DFT results

Calculations on the Ni$_{\mathrm{Pd}}$ defect in cubic PdCu$_7$ [#225] (substitution level 1/4) with LDA yield a density of states within about 0.4 eV of the Fermi level of 0.290 states/eV per atom. With r2SCAN, we obtain for the Cu$_{\mathrm{Ni}}$ defect (next to 1 Ge and 11 Ni) in tetragonal Ni$_8$Ge [#139] (substitution level 1/24) a density of states within about 0.4 eV of the Fermi level of 1.027 states/eV per atom, a spin polarisation near the Fermi level of -57.80 %, a net spin moment of the cell of 11.06 μB and a largest spin moment on one atom of 0.594 μB. With HSE06, we obtain for the Fe$_{\mathrm{Pt}}$ defect (site 2 of 5) in tetragonal CrPt$_{12}$Pd$_3$ [#123] (dopant: Fe, 8.33%) a density of states within about 0.4 eV of the Fermi level of 0.579 states/eV per atom, a spin polarisation near the Fermi level of -6.02 %, a net spin moment of the cell of 10.97 μB and a largest spin moment on one atom of 3.814 μB. Calculations on the neutral Vac$_{\mathrm{Pt}}$ defect in tetragonal Pt$_2$AuCu$_9$ [#123] (supercell size: 48 atoms) with optPBE-vdW yield a density of states within about 0.4 eV of the Fermi level of 0.321 states/eV per atom. With HSE06, we obtain for the Sn$_{\mathrm{Al}}$ defect in monoclinic Zr$_5$AlPb$_2$ [#15] (substitution level 1/4) a density of states within about 0.4 eV of the Fermi level of 0.669 states/eV per atom. With HISS, we obtain for monoclinic TaSiC$_2$ [#8] a density of states within about 0.4 eV of the Fermi level of 0.240 states/eV per atom. With r2SCAN+SOC, we obtain for the W$_{\mathrm{Nb}}$ defect (site 2 of 2) in monoclinic Ti$_5$Nb$_3$CN$_7$ [#8] (substitution level 1/6) a density of states within about 0.4 eV of the Fermi level of 0.389 states/eV per atom. With optB88-vdW, we obtain for Hf2TiCN2 [P-3m1] a density of states within about 0.4 eV of the Fermi level of 0.335 states/eV per atom.